First-principles data

* Li3Pt2P (space group I4_1/amd): r²SCAN mean imaginary part of the interband dielectric function from 800 to 2500 nm 29
* ScCu2Ga (space group P6_3/mmc): r²SCAN CIELAB lightness L* 73, a* (CIELAB colour) -7, b* value -1, C* value in CIELAB color space 7